Simulation summary

## Ta$_2$NbWCo$_2$ (#42)
r2SCAN meta-GGA results
nearest-neighbour Co–Co distance: 2.46 angstrom
nearest-neighbour Ta–Co distance: 2.57 angstrom
nearest-neighbour W–Co distance: 2.59 angstrom
nearest-neighbour Nb–Co distance: 2.60 angstrom

## Cu$_2$ZnOsO$_6$ (#15)
r2SCAN+U results
nearest-neighbour Os–O distance: 1.81 angstrom
nearest-neighbour Cu–O distance: 1.93 angstrom
nearest-neighbour Zn–O distance: 2.03 angstrom